DFT results

PBEsol ΔSCF on r2SCAN+rVV10 geometries gives a surface Co atom (bonded to 9 Co, and to Si of the adsorbate; 0.1 Å below the adsorbate-free surface's top heavy atom) beside reacted Si(nPr)Cl3 (split into C3H7ClSi (on Co) and 2 × Cl (on Co)) on bare Co(0001) surface (coverage 1.19 per nm²) (remark: its lab check passed, but had no case like this; its calibration, in a metal, may not carry over; other products may be lower; about the mean of a spin-split line) a core-level Co 2p3/2 binding energy (from the Fermi level, calibrated to one measured line) of 778.36 eV.
RPBE ΔSCF on r2SCAN+rVV10 geometries predicts that a surface Co atom (bonded to 7 Si, and to S of the adsorbate; 0.5 Å below the adsorbate-free surface's top heavy atom) beside intact adsorbed thiophene on bare CoSi2(111), ending in a Si-Co-Si trilayer (coverage 0.91 per nm²) (remark: its lab check passed, but had no case like this; its calibration, in a metal, may not carry over) has a core-level Co 2p3/2 binding energy (from the Fermi level, calibrated to one measured line) of 778.55 eV.